Simulation summary

With rev-vdW-DF2 on r²SCAN+rVV10 geometries, we obtain for one Ta atom on free-standing pristine monolayer h-BN, at 2% biaxial tension (remark: not checked against measurements; assumes that the spin changes freely) a barrier to pass through the sheet from where it lands of 3.43 eV. Calculations on single Zr atom on freestanding monolayer 1H-MoSe$_2$ with one Mo and three adjacent Se atoms removed from the upper face with HSE06+rVV10 on r²SCAN+rVV10 geometries (remark: not checked against measurements; leaving the opening costs more) yield a barrier to pass through the sheet from where it lands (from above) of 1.12 eV and a barrier to pass through the sheet from where it lands (from below) of 1.12 eV. With rev-vdW-DF2 on r²SCAN+rVV10 geometries, we obtain for single Zn atom on unsupported 1H-phase WSe$_2$ monolayer with one substitutional O at an upper-face Se site (remark: not checked against measurements) a barrier to pass through the sheet from where it lands (from above) of 4.56 eV and a barrier to pass through the sheet from where it lands (from below) of 4.43 eV. Calculations on one Sr atom on free-standing monolayer 1T-ZrS2 with one S vacancy in the upper face with RPBE on r²SCAN+rVV10 geometries (remark: not checked against measurements; assumes that the spin changes freely) yield a barrier to pass through the sheet from where it lands (from above) of 3.27 eV, a barrier to pass through the sheet from where it lands (from below) of 3.50 eV and a barrier to pass through the sheet from its deepest site of 3.55 eV. Calculations on atomic phosphorus (one atom) on freestanding 1L 1H-WS$_2$ with one vacancy in the top S sublayer with HSE06-D3(BJ) on r²SCAN+rVV10 geometries (remark: r2SCAN+rVV10 missed the one such barrier measured; bonds of the sheet break open; new bonds form within the sheet; a lower path may be missing; the atom probably desorbs more easily than it passes; partly strain, at r2SCAN+rVV10's lattice constant) yield a barrier to pass through the sheet from where it lands (from above) of 6.66 eV and a barrier to pass through the sheet from where it lands (from below) of 2.41 eV. With rev-vdW-DF2 on r²SCAN+rVV10 geometries, we obtain for a single Nb adatom on free-standing graphene with a divacancy whose reconstruction gives three five-membered and three seven-membered rings (remark: not checked against measurements) a barrier to pass through the sheet from where it lands of 3.21 eV. Calculations on one Br atom on free-standing graphene with a six-atom hole (one ring) whose 6 rim atoms are replaced by N with r²SCAN+rVV10 (remark: r2SCAN+rVV10 missed the one such barrier measured) yield a barrier to pass through the sheet from where it lands of 0.56 eV, an energy relative to the free atom (at the transition state for passing through) of 0.02 eV, an energy relative to ½ Br2 (at the transition state for passing through) of 1.18 eV and an energy relative to an adatom on the pristine sheet (at the transition state for passing through) of 0.76 eV. Calculations on one In atom on free-standing pristine monolayer 1H-MoS$_2$, at 6% biaxial tension with RPBE on r²SCAN+rVV10 geometries (remark: not checked against measurements) yield a barrier to pass through the sheet from where it lands of 3.93 eV. With RPBE-D3(0) on r²SCAN+rVV10 geometries, we obtain for one Cl atom on free-standing pristine monolayer 1H-WSe2 (remark: r2SCAN+rVV10 missed the one such barrier measured; bonds of the sheet break open; new bonds form within the sheet; the atom probably desorbs more easily than it passes; partly strain, at r2SCAN+rVV10's lattice constant) a barrier to pass through the sheet from where it lands of 7.02 eV. Calculations on one Cl atom on free-standing graphene with a divacancy whose 4 rim atoms are replaced by O with rev-vdW-DF2 on r²SCAN+rVV10 geometries (remark: r2SCAN+rVV10 missed the one such barrier measured; bonds of the sheet break open; the atom probably desorbs more easily than it passes; partly strain, at r2SCAN+rVV10's lattice constant) yield a barrier to pass through the sheet from where it lands of 2.51 eV. Calculations on one Sr atom on free-standing monolayer InSe with one Se vacancy in the upper face with HSE06+rVV10 on r²SCAN+rVV10 geometries (remark: not checked against measurements; a trap on the path costs more to leave; leaving the opening costs more) yield a barrier to pass through the sheet from where it lands (from above) of 1.02 eV and a barrier to pass through the sheet from where it lands (from below) of 1.27 eV. Calculations on one Cs atom on free-standing graphene with a divacancy whose 4 rim atoms are alternately substituted by N and O with HSE06+rVV10 on r²SCAN+rVV10 geometries (remark: not checked against measurements) yield a barrier to pass through the sheet from where it lands of 6.57 eV. With HSE06+rVV10 on r²SCAN+rVV10 geometries, we obtain for one Zr atom on a substrate-free 1T-HfS$_2$ single layer with an isolated S vacancy in the upper atomic plane of S (remark: not checked against measurements; may not be converged; from below, a trap on the path costs more to leave) a barrier to pass through the sheet from where it lands (from above) of 2.61 eV and a barrier to pass through the sheet from where it lands (from below) of 3.10 eV. Calculations on one Zr atom on free-standing monolayer 1H-WS2 with a vacancy of one W and all its six S neighbours with HSE06+rVV10 on r²SCAN+rVV10 geometries (remark: not checked against measurements; the empty opening is metastable; leaving the opening costs more) yield a barrier to pass through the sheet from where it lands of 0.25 eV. With rev-vdW-DF2 on r²SCAN+rVV10 geometries, we obtain for Mg single atom + V_Se(top) + V_Se(bottom), nearest pair, in free-standing 1T-HfSe$_2$ monolayer (remark: not checked against measurements; the empty opening is metastable) a barrier to pass through the sheet from where it lands of 1.01 eV. With r²SCAN+rVV10, we obtain for one oxygen atom on suspended defect-free monolayer 1H-WSe$_2$ (remark: r2SCAN+rVV10 missed the one such barrier measured; a lower site may be missing; a trap on the path costs more to leave; the highest hop lies on one face, not in the crossing) a barrier to pass through the sheet from where it lands of 1.62 eV. Calculations on one Zr atom on a substrate-free 1T-PtS$_2$ single layer with an isolated S vacancy in the upper atomic plane of S with r²SCAN+rVV10 (remark: not checked against measurements; a trap on the path costs more to leave; from below, a trap on the path costs more to leave; assumes that the spin changes freely) yield a barrier to pass through the sheet from where it lands (from above) of 2.83 eV and a barrier to pass through the sheet from where it lands (from below) of 0.35 eV. With r²SCAN+rVV10, we obtain for one Si atom on free-standing graphene with a trivacancy (remark: r2SCAN+rVV10 missed the one such barrier measured; bonds of the sheet break open; the top is no saddle, but the path's highest minimum; only between two bound sites, not for getting free; leaving the opening costs more) a barrier to pass through the sheet from where it lands of 0.00 eV. With r²SCAN+rVV10, we obtain for a lone sodium (Na) atom on free-standing pristine graphene, lattice stretched 2% in both in-plane directions (remark: not checked against measurements) a barrier to pass through the sheet from where it lands of 13.20 eV. Calculations on a lone Hf atom on free-standing trigonal-prismatic (1H) monolayer MoS$_2$ with two O replacing the stacked S pair of one column with RPBE on r²SCAN+rVV10 geometries (remark: not checked against measurements; the atom pulls one of the sheet's from its place) yield a barrier to pass through the sheet from where it lands of 3.63 eV. With HSE06-D3(BJ) on r²SCAN+rVV10 geometries, we obtain for one Se atom on free-standing monolayer h-BN with a four-atom hole (one N and its three neighbours) whose 6 rim atoms each carry one H (remark: r2SCAN+rVV10 missed the one such barrier measured; the atom probably desorbs more easily than it passes; partly strain, at r2SCAN+rVV10's lattice constant) a barrier to pass through the sheet from where it lands of 1.69 eV. Calculations on one N atom on free-standing graphene with a six-atom hole (one ring) whose 6 rim atoms each carry one H with RPBE-D3(0) on r²SCAN+rVV10 geometries (remark: r2SCAN+rVV10 missed the one such barrier measured; bonds of the sheet break open; partly strain, at r2SCAN+rVV10's lattice constant) yield a barrier to pass through the sheet from where it lands of 0.63 eV, an energy relative to the free atom (at the transition state for passing through) of -1.14 eV, an energy relative to ½ N2 (at the transition state for passing through) of 3.89 eV and an energy relative to an adatom on the pristine sheet (at the transition state for passing through) of -0.48 eV. Calculations on one Sr atom on free-standing monolayer 1T-PtSe2 with two Se vacancies, one in each face and as close as they can be with HSE06+rVV10 on r²SCAN+rVV10 geometries (remark: not checked against measurements; leaving the opening costs more) yield a barrier to pass through the sheet from where it lands of 1.53 eV. With HSE06-D3(BJ) on r²SCAN+rVV10 geometries, we obtain for one F atom on free-standing pristine monolayer 1H-WSe2 (remark: r2SCAN+rVV10 missed the one such barrier measured; the atom probably desorbs more easily than it passes; partly strain, at r2SCAN+rVV10's lattice constant) a barrier to pass through the sheet from where it lands of 3.15 eV.